{"formula": "KCa2LaF8", "sg": "#139", "xc": "DFT-r2SCAN", "bulk modulus [GPa]": 75}